Simulation summary

We ran r2SCAN on P substituting for O (site 1 of 4) in Ba4Ru3O10 in Cmce (1 in 20) and found that its energy of substitution is 4.38 eV.
When a W-on-Sc substitution (3-fold site) in Sc3C2Sb in P6_3/mmc (1 out of 18) is calculated with r2SCAN (remark: doubtful: the cells may differ in a second way, such as a distortion that only some of them made, so their differences needn't come from the stated change), the energy of substitution is -0.36 eV.
When a Zn-on-Si substitution (next to 6 Ni and 2 Si) in Ni3PtSi4 in P2_1/m (1 out of 16) is calculated with vdW-DF-cx (remark: doubtful: it includes the strain energy of another functional's geometry), the energy of substitution is 0.33 eV.
When Bi substituting for Zn in wurtzite ZnTe in P63mc (1 in 18) is calculated with PBEsol, the energy of substitution is 2.36 eV.
When Cl substituting for S (site 1 of 4) in Cd5ZnS4Se2 in P1 (1 in 8) is calculated with r2SCAN, the energy of substitution is 0.84 eV.
We ran BLYP on a Hf-on-Sn substitution in ilmenite SnCdO3 (1 out of 8) (remark: doubtful: it includes the strain energy of another functional's geometry) and found that its energy of substitution is -6.48 eV.
When Ir substituting for Co in Co2NiAgAl4 in C2/m (1 in 8) is calculated with LDA (remark: doubtful: it includes the strain energy of another functional's geometry), the energy of substitution is -0.58 eV.
When an Y-on-Sr substitution in ordered SrPd2In1.5Ga0.5 in P-4m2 (1 out of 8) is calculated with SOGGA (remark: doubtful: it includes the strain energy of another functional's geometry), the energy of substitution is 0.07 eV.